{"compound": "Na4MgSi2Se6", "space_group": "C2", "system": "-1% uniaxial strain along [100]", "method": "HSE06", "computed E_gap [eV]": 3.78, "experiment": "unstrained Na4MgSi2Se6 (monoclinic, C2): band gap = 2.85 eV"}
{"compound": "MgIn2SnN4", "space_group": "I-42m", "method": "LDA", "computed E_gap [eV]": 0.29}